Task: estimate the PBEsol result for AgAl2Ti in P4/mmm (remark: without LO-TO splitting).
Answer: highest-frequency Γ mode without LO–TO splitting 293 cm^-1

Task: estimate the MACE-MPA-0 (machine-learned potential) result for Ru2TaTi in P4/mmm (remark: without LO-TO splitting).
Answer: highest-frequency Γ mode without LO–TO splitting 269 cm^-1

Task: estimate the PET-OMAD-S (machine-learned potential) result for CdHgMgS3 in P3m1 (remark: without LO-TO splitting).
Answer: highest-frequency Γ mode without LO–TO splitting 344 cm^-1

Q: What does PET-OMAD-S (machine-learned potential) give for Pb2CdS3 in P-3m1 (remark: without LO-TO splitting)?
A: The highest-frequency Γ mode without LO–TO splitting is 226 cm^-1.